DFT results

r²SCAN predicts that a substitutionally disordered alloy of Zr2.5Mn2.5Si3 (P63/mcm) has an average volume per atom of 17 Å^3/atom.
r²SCAN gives trigonal Li2Pt(IO3)6 (P3) an average volume per atom of 15 Å^3/atom.